Simulation summary

β-phase Ga2O3(010) surface after hydroxylation, with areal densities of 5.8 nm⁻² for terminal OH and 5.8 nm⁻² for bridging OH, reaction O-H* + Ga(tBu)3 → O-Ga(tBu)2* + isobutane (first ligand exchange), A = 1.37 nm² per surface cell by HSE06-D3(BJ)//r²SCAN+rVV10 (remark: r2SCAN+rVV10 missed its lab check on barriers; a lower path may exist) → activation barrier (from the adsorbed state) 1.05 eV, transition-state energy (relative to the separated reactants) -0.08 eV, reverse barrier (from the adsorbed products) 2.39 eV, overall barrier (largest rise from any state to a later one, desorption included) 1.05 eV
interstitial H near the interface of SiO2 on relaxed Si0.75Ge0.25(001), 8.6 Å into the Si0.75Ge0.25 from interface 1, bonded to 2 Si at charge +1, bonded to 1 Si at charge -1, Fermi level at the VBM of Si0.75Ge0.25, against H2 molecules by HSE06 (remark: one site in one model; its depth differs with its charge; not checked against measurements) → formation energy (charge -1) 2.03 eV
substrate-free HfO2 film with a thickness of 6 cation layers, cut parallel to the (111) plane of the polar Pca21 crystal, polar along c, 1×2 in-plane supercell, 2 ion pairs adsorbed (OH⁻ on the positive side, H⁺ on the negative side), 2 substitutional yttrium on hafnium sites and 1 oxygen vacancy per 90 Å² supercell, dopants in the cation plane nearest the negative polar surface by r²SCAN+rVV10 (remark: not checked against measurements; sensitive to the arrangement of H) → change on doping in the vacuum-level step (polarization's positive face minus polarization's negative face) 0.47 eV
hydroxylated α-cristobalite SiO2(101) (4.9 OH/nm², single silanols), etch step (*O)3Si(SH) + H2O(g) → (*O)2Si(OH)(SH) + *OH (H2O breaking the Si-O back bond), simulation cell of 1.63 nm² by transition-state theory on r²SCAN+rVV10 (remark: this method missed its lab check on barriers) → log10 of the rate constant of crossing the barrier in s⁻¹ (from the adsorbed state, 25 °C) -19.5, log10 of the rate constant of crossing the barrier in s⁻¹ (from the adsorbed state, 250 °C) -5.9, log10 of the rate constant of crossing the barrier in s⁻¹ (from the adsorbed state, 600 °C) 1.3
amorphous In-Ga-O with In:Ga = 1:2, O atom (bonded to 1 In and 2 Ga; to 2 Ga without the defect; 2.63 Å from the defect) at interstitial H (charge -1; as H on metal; nearest metals Ga at 1.5 Å, Ga at 1.9 Å, Ga at 2.8 Å, In at 3.0 Å and Ga at 3.1 Å) by r²SCAN (remark: not checked against measurements; a learned potential made the glass; usually not the lowest form at this charge; without the cell's charged background, about 0.2 eV higher per unit of positive charge; with the core hole its sign may differ) → initial-state O 1s binding-energy shift (relative to its element's mean in the defect-free film) -0.61 eV, initial-state O 1s binding-energy shift (relative to the same atom without the defect) -0.25 eV
a-InGaZnO4 with 6.9 surface OH sites per nm², band of the O-H stretch of hydrogen-bonded OH bonded to two Zn (mixed with the O-H stretch of hydrogen-bonded OH bonded to In and Zn; one mode per cell) at the reacting site before the step O-H* + O-SiH2(NEt2)* → (O)2SiH2* + HNEt2 (earlier: SiH2(NEt2)2 binds at O-H and loses NEt2 as HNEt2), in-plane cell area of 1.2 nm² by rev-vdW-DF2 (remark: one small patch, and a learned potential made the glass) → mean length of the stretching bonds 0.985 Å
iPrOH adsorbed on aminated monoclinic HfO2(001), with 3.8 bridging NH2 and 3.8 bridging OH per nm², coverage 0.95 per nm², intact by r²SCAN+rVV10 (remark: not checked against measurements; the surface is metastable, as it has a lower form) → adsorption energy (negative if bound) -1.15 eV
amorphous Ga-Zn-O with Ga:Zn = 1:1, Ga atom (with a share of the trapped electrons; neighbours O at 1.89, 1.93 and 1.98 Å; nearest metal Ga at 2.54 Å; 1.55 Å from the defect) at an O vacancy (charge 0; the missing O was bonded to 2 Ga and 1 Zn; nearest metals Ga at 1.5 Å, Ga at 1.7 Å, Zn at 2.5 Å, Ga at 3.5 Å and Ga at 3.8 Å) by HSE06 ΔSCF on r²SCAN geometries (remark: not checked against measurements; a learned potential made the glass) → core-level Ga 2p binding-energy shift (relative to its element's mean in the defect-free film) 0.03 eV
gaseous Zr(OMe)3(PH3), name: trimethoxo(phosphine)zirconium by ωB97M-V//ωB97X-D3(BJ) (remark: not checked against measurements) → adiabatic ionization energy 4.59 eV
diamond cubic Si (space group Fd-3m), Ga on Si's site next to interstitial Cr, net spin 4 μB at charge +1 and 5 μB at charge 0 by HISS (remark: the carrier changes its orbital on the way; from an extrapolated curve; such barriers missed their lab check, and real ones can be far lower) → classical capture barrier from the configuration-coordinate curves (hole capture at charge 0) 0.35 eV
amorphous In-Zn-O with In:Zn = 2:1, Zn atom (neighbours O at 1.96, 1.96 and 2.00 Å; H at 1.71 Å; nearest metal Zn at 3.05 Å; 1.71 Å from the defect) at an O vacancy holding two H (charge 0; as two H on metals; the missing O was bonded to 2 In and 2 Zn; nearest metals Zn at 2.1 Å, In at 2.3 Å, In at 2.5 Å, In at 3.0 Å and Zn at 3.3 Å) by r²SCAN (remark: not checked against measurements; a learned potential made the glass; includes a lasting rearrangement of the glass; with the core hole its sign may differ) → initial-state Zn 1s binding-energy shift (relative to its element's mean in the defect-free film) 0.53 eV, initial-state Zn 1s binding-energy shift (relative to the same atom without the defect) 0.53 eV
monoclinic ZrO2 (space group P21/c), Se on O's site, on the O site with 3 Zr neighbours at a mean 2.09 Å, net spin 0 μB at charge +2 and 1 μB at charge +1, in a metastable form at charge +2 by DD-r²SCAN (remark: it has rearranged away from the named sites; one charge is never the lowest (negative U)) → transition level above valence band (+2/+1) 2.97 eV, transition level below conduction band (+2/+1) 3.04 eV
Ir(111), with a quarter layer of O in fcc hollows (2×2), Cl atom (bonded to Mo, and to Ir of the surface; one of 2 alike) of intact adsorbed MoCl5, coverage 0.98 per nm² by r²SCAN+rVV10 (remark: may be in another magnetic state; at best metastable, as a reacted form is lower; a bond of the surface opens) → bond length Cl-Mo 2.60 Å, bond length Cl-Ir (to the surface) 2.36 Å, height above the adsorbate-free surface's top heavy atom 1.2 Å
H-containing Si vacancy near the interface of Si4O5N2 on (001) Si, 1.0 Å on the silicon side of interface no. 1 by r²SCAN (remark: one site in one model; its rebonding leaves an atom further out short of a bond; the passivant doesn't stay bonded at the defect; not checked against measurements) → binding energy (positive if bound) relative to a free H atom (charge +2 before and after) 2.10 eV
V_O with added H near the a-ZrO2/a-Al2O3 interface, 0.9 Å into the a-Al2O3 from interface 1 by HSE06 (remark: one site in one model) → net spin moment (charge state 0) 1 μB, length of the H atom's shortest bond, to Al (charge state 0) 1.666 Å, intrinsic atomic orbital (IAO) charge of the H atom (charge state 0) -0.28 e, largest Hirshfeld spin of one atom, on Zr (charge state 0) 0.45 μB
β-Si3N4 (10-10) surface without adsorbates, C atom (in C3H9Si; bonded to 3 H and Si; C-Si 1.86 Å; one of 2 alike) of reacted SiMe3Cl (split into C3H9Si (on N) and Cl (on Si)), at a coverage of 0.76/nm² by r²SCAN on r²SCAN+rVV10 geometries (remark: other products may be lower) → Bader charge of C (ground state) -0.77 e, Bader charge of C (with the core hole, counting its charge) -1.42 e, adsorbate's gain of Bader electrons with the core hole (which overstates the charge transfer) 0.11, range of the initial-state C 1s shifts over the like atoms (highest less lowest) 0.20 eV
the aqueous conversion of [Bi(C3H4N2)2(H2O)6]³⁺ (dodecahedral, singlet, ligand bound by 2 ring N, protonated at ring N ×2) to [Bi(C3H4N2)2(H2O)4]³⁺ (pentagonal pyramidal, singlet, ligand bound by 2 ring N, protonated at ring N ×2), balanced by liquid water; ligand, in any protonation state: imidazole by PBE0-D3(BJ)/SMD//B3LYP-D4 with no outer waters (remark: not checked against measurements) → standard Gibbs energy change at 25 °C -2.6 kJ/mol
amorphous InGaZnO_x (In/Ga/Zn molar ratio 3/1/1), O atom (bonded to 2 In and 1 Zn; to 2 In and 2 Zn without the defect; 2.99 Å from the defect) at an O vacancy with one H 3.9 Å away (charge -1; as H on metal; the missing O was bonded to 2 In and 1 Zn; the metals nearest to the vacant site are Ga at 1.1 Å, Zn at 1.8 Å, Zn at 2.0 Å, In at 3.3 Å and Zn at 3.4 Å) by LAK on r²SCAN geometries (remark: such values missed their lab check; a learned potential made the glass; it may ionize in a larger cell; metals trap two of the electrons, and in HSE06 such forms are almost never as stable as charge +1) → quadrupole coupling C_Q of ¹⁷O -3.53 MHz
pristine Al(111), C atom (bonded to O and Co; one of 2 alike) of intact adsorbed CoCp(CO)2, at a coverage of 0.91/nm² by r²SCAN on r²SCAN+rVV10 geometries (remark: partly dissociated, with a bond stretched by over 18%) → Bader charge of C (ground state) 0.88 e, Bader charge of C (with the core hole, counting its charge) 0.22 e, adsorbate's gain of Bader electrons with the core hole (which overstates the charge transfer) 0.85
breaking of the Ga-N bond in [Ga(OH)3-NH2]⁻ (a model cluster for GaN under alkaline conditions) by H3PO4 in aqueous solution, 3 additional explicit water molecules, 1 M etchant, pathway in which the metal first binds the incoming group by ωB97M-V/SMD//B3LYP-D4 (remark: this method missed its lab check; the change with temperature is unreliable; the metal has fewer neighbors than in many solids, so may react far more easily than its film; the metal may hold too few waters; ωB97M-V's barriers on metals are below measured ones) → Gibbs energy barrier at 80 °C (largest rise from the reactants or any minimum reached first) 30.4 kJ/mol, log10 of the Eyring rate per bond in s⁻¹ (80 °C, 1 mol/L of etchant) 8.4, Gibbs energy barrier at 160 °C (largest rise from the reactants or any minimum reached first) 30.3 kJ/mol, log10 of the Eyring rate per bond in s⁻¹ (160 °C, 1 mol/L of etchant) 9.3
elemental tantalum (space group Im-3m), B–vacancy complex, vacancy creation plus B insertion beside 9 Ta, B2H6 dissociating to supply B and give off H2 by PBEsol on rescaled r²SCAN geometries (remark: not checked against measurements) → solution energy (without zero-point energy) 1.97 eV, solution energy (with zero-point energy from r2SCAN) 1.58 eV
reaction Rh(CH2CHCHCH2)(Cp)* + O* → Rh(CH2CHCHCH2)* + cyclo[CH(O)CHCHCHCH]* on Rh(211) by RPBE//rev-vdW-DF2 (remark: this method puts whole depositions too far uphill) → reaction energy (each species adsorbed separately) -0.61 eV
the reaction Al(N(CH3)2)2(Cp)* → Al(N(CH3)2)2* + (Cp)* on Al/Rh-terminated RhAl(110) by harmonic transition-state theory on RPBE//rev-vdW-DF2 (remark: an adsorbate's ring lies on the surface, and has nearly left its metal; an earlier saddle may be higher) → log10 of the forward rate constant in s⁻¹ (200 °C) 13.0, log10 of the forward rate constant in s⁻¹ (300 °C) 13.1, log10 of the forward rate constant in s⁻¹ (400 °C) 13.1
gaseous GeMe3(OiPr), name: isopropoxytrimethylgermane by binary-encounter-Bethe (BEB) theory on G0W0 levels//ωB97X-D3(BJ) (remark: not checked against measurements) → total electron-impact ionization cross section at 10 eV 0.0522 Å², total electron-impact ionization cross section at 12 eV 0.647 Å², total electron-impact ionization cross section at 15 eV 2.76 Å², total electron-impact ionization cross section at 20 eV 8.32 Å², total electron-impact ionization cross section at 30 eV 16.2 Å², total electron-impact ionization cross section at 50 eV 22.6 Å²
decomposition of adsorbed Si3H8 to adsorbed SiH3SiHSiH3 and adsorbed H on silicon-terminated C54 TiSi2(111) with 5.9 preadsorbed iodine atoms per square nanometer, in-plane cell area 1.36 nm² by r²SCAN+rVV10//rev-vdW-DF2 (remark: the same calculation in rev-vdW-DF2 missed its lab check on clean surfaces' barriers; the layer has a lower arrangement that the search missed; it binds differently on the clean surface; the clean surface's value is doubtful) → energy of the transition state less that on the clean surface, both relative to the gas 1.57 eV
neutral hydrolysis of the Si–O bond in the Ti silicate model cluster Si(OH)3-OTi(OH)3 in water, associative pathway in pure water, 3 extra explicit H2O by r²SCAN-D4/SMD//B3LYP-D4 (remark: this method missed its lab check; includes the metal's uptake of water; the metal may hold too few waters; forms with a further bridge, which can be much lower, were left out) → Gibbs energy of the reactant complex relative to the separated reactants (25 °C) -12.8 kJ/mol, Gibbs energy of the first transition state relative to the separated reactants (Si-O forms and H transfer, 25 °C) 38.0 kJ/mol, Gibbs energy of the intermediate relative to the separated reactants (adduct, 25 °C) 37.7 kJ/mol, Gibbs energy of the second transition state relative to the separated reactants (Si-O breaks, 25 °C) 52.9 kJ/mol, Gibbs energy of the product complex relative to the separated reactants (25 °C) 6.7 kJ/mol
Cl diffusion along the Σ19 (331)[1-10] symmetric tilt grain boundary in fcc Cu by r²SCAN (remark: this method missed its lab check) → energy of the substitutional Cl above the most stable state of Cl there 0.00 eV, energy of the pair of substitutional Cl and a vacancy on Cu sites above the most stable state of Cl there 0.16 eV, energy of the Cl interstitial or interstitialcy above the most stable state of Cl there 0.68 eV
surface Si3H8 splitting into SiH3SiH2 and SiH3, all adsorbed, on Ru/Si-terminated CsCl-type RuSi(110) precovered with 14.4 Si per nm², in-plane cell area 0.97 nm² by harmonic transition-state theory on rev-vdW-DF2 (remark: this method missed its lab check on clean surfaces' barriers; the surface itself rearranges) → log10 of the backward rate constant in s⁻¹ (300 °C, per site at unit coverages) -2.3
the gas-phase protolysis SiCl2I2 + HI → SiClI3 + HCl by PW6B95-D3(BJ)//ωB97X-D3(BJ) → reaction enthalpy at 298 K 12.5 kJ/mol
H interstitial in amorphous In-Ga-Zn-O (In:Ga:Zn = 5:1:6), number of atoms: 162, sample index: 3 by r²SCAN + transition-state theory (remark: a learned potential made the glass; the activation energy is too high, to judge by measurements) → log10 of the diffusivity's Arrhenius prefactor in cm²/s (charge +1, 100 to 400 °C) -0.9
amorphous SiOₓ with x = 1.75 (modelled as Si40O70), one N2 molecule, at one cell's lowest site, centred 3.23 Å from the nearest atom of the undisturbed glass, closest contact N to O 3.11 Å by PBE0-D3(BJ) on r²SCAN+rVV10 geometries (remark: not checked against measurements; the glass is a bond-switching model) → solution energy (from the free gas, negative if bound) -0.29 eV
dissociation of COOH* into CO2* and H* on the Si-terminated HfSi(210) surface (lattice parameters b < c < a) by optB88-vdW//rev-vdW-DF2 (remark: the same calculation in rev-vdW-DF2 missed its lab check) → activation barrier from the adsorbed reactant 0.54 eV